Simulation summary

compound  symmetry  case  method  result
Al3BS6  P21/c  (011) surface  r2SCAN  specific surface energy 0.41 J/m^2
BaSn2Sb2  R-3m  element: Sn  r2SCAN, calibrated  tin-119 chemical isomer shift 2.86 mm/s
La2SnO  P4/nmm  spin-orbit: if heavy  the Boltzmann equation for a metal (r2SCAN, scaled by Ziman's formula, with PBEsol's spin-orbit correction)  r2SCAN Ziman electron-phonon resistivity at 77 K, SOC-corrected where applicable 16.16 μΩ cm
SrCu2Be  R-3m  -  r2SCAN  shear elastic modulus 23 GPa; elastic modulus (E) 61 GPa